Simulation summary

## La4Se3SF4 [Fmm2]
r2SCAN+D3(BJ) results
remark: doubtful: it includes the strain energy of another functional's geometry
ΔEf: -3.38 eV atom⁻¹

## SrAg2Se2 (strontium silver selenide) [P-3m1]
N12 results
ΔEf: -0.76 eV atom⁻¹

## MgLa2O4 (magnesium lanthanum oxide) [Cmce]
PBEsol results
ΔEf: -3.22 eV atom⁻¹

## K2GaH5 (potassium gallium hydride) [P4/mmm]
LDA results
ΔEf: -0.22 eV atom⁻¹

## ordered Ag2GeTe0.5S2.5 [Cm]
vdW-DF2 results
ΔEf: -0.28 eV atom⁻¹

## europium dicarbide [I4/mmm]
r2SCAN results
ΔEf: -0.28 eV atom⁻¹
experiment: EuC2 (phase not stated): formation enthalpy = -15 kcal/mol (298 K)

## CaZnO2 [Cmcm]
WC results
remark: doubtful: it includes the strain energy of another functional's geometry
ΔEf: -2.19 eV atom⁻¹

## ordered ZnS0.75Te0.25 [P-4m2]
PBEsol results
ΔEf: -0.68 eV atom⁻¹

## AuAlS2 (gold aluminum sulfide) [I-42d]
TM results
ΔEf: -0.54 eV atom⁻¹

## CaBiS2Cl [C2/m]
SevenNet-l3i5 (machine-learned potential) results
ΔEf: -1.31 eV atom⁻¹

## CaIrPd [Imma]
PET-OMAD-S (machine-learned potential) results
ΔEf: -0.51 eV atom⁻¹

## AuTaF6 (gold tantalum fluoride) [P4_2/mcm]
vdW-DF results
remark: doubtful: it includes the strain energy of another functional's geometry
ΔEf: -2.77 eV atom⁻¹

## SrIrSn [P4/nmm]
r2SCAN results
ΔEf: -0.55 eV atom⁻¹

## K4AuCl3 (potassium gold chloride) [Pm-3m]
LDA results
ΔEf: -1.59 eV atom⁻¹

## PdP2O6 [Pmna]
WC results
remark: doubtful: it includes the strain energy of another functional's geometry
ΔEf: -1.69 eV atom⁻¹

## Zn5S2SeTe2 [R3m]
HSE06 results
ΔEf: -0.75 eV atom⁻¹

## Cu5Ga [Cmmm]
r2SCAN results
remark: doubtful: it includes the strain energy of another functional's geometry
ΔEf: -0.07 eV atom⁻¹

## RbScZnBr6 (rubidium scandium zinc bromide) [P312]
PBEsol results
ΔEf: -1.58 eV atom⁻¹

## ScRhNiIn [F-43m]
RPA@r2SCAN results
ΔEf: -0.64 eV atom⁻¹

## TaPt2S2Se4 [P3m1]
r2SCAN results
remark: doubtful: it includes the strain energy of another functional's geometry
ΔEf: -0.62 eV atom⁻¹

## Al4TiO8 (aluminum titanium oxide) [C2/m]
rev-vdW-DF2 results
remark: doubtful: it includes the strain energy of another functional's geometry
ΔEf: -3.25 eV atom⁻¹

## gallium telluride [R3m]
LDA results
remark: doubtful: it includes the strain energy of another functional's geometry
ΔEf: -0.30 eV atom⁻¹
experiment: GaTe (C2/m): formation enthalpy = -78.8 kJ/mol (298 K, calorimetry)

## ordered Cd0.8Zn0.2S0.2Se0.8 [R3m]
SCAN+rVV10 results
remark: doubtful: it includes the strain energy of another functional's geometry
ΔEf: -0.69 eV atom⁻¹

## chalcopyrite In0.5Ga0.5P [I-42d]
LDA results
ΔEf: -0.30 eV atom⁻¹

## La4O4TeS [Cmmm]
SevenNet-0 (machine-learned potential) results
ΔEf: -3.08 eV atom⁻¹

## V2Ni3Pd intermetallic [Pmm2]
LDA results
remark: doubtful: it includes the strain energy of another functional's geometry
ΔEf: -0.25 eV atom⁻¹

## InGeI2Br [Cm]
WC results
remark: doubtful: it includes the strain energy of another functional's geometry
ΔEf: -0.57 eV atom⁻¹

## Pd2AuIn intermetallic [P4/mmm]
r2SCAN results
ΔEf: -0.47 eV atom⁻¹

## In5Al2As4P3 [R3m]
SevenNet-l3i5 (machine-learned potential) results
ΔEf: -0.30 eV atom⁻¹

## CaB2C2 [Pnnm]
AM05 results
ΔEf: -0.20 eV atom⁻¹

## PtCuZn4 intermetallic [C2/m]
HSE06 results
ΔEf: -0.32 eV atom⁻¹

## SrCu2Ge [R-3m]
LDA results
remark: doubtful: it includes the strain energy of another functional's geometry
ΔEf: -0.27 eV atom⁻¹